Calculated properties

With r2SCAN, we obtain for a (0001)-oriented Ag$_2$Pt$_6$LuNaB$_2$ surface (space group #191) a work function φ of 3.5 eV.

With r2SCAN, we obtain for a (101)-oriented TcP surface (space group #62) a work function φ of 5.0 eV.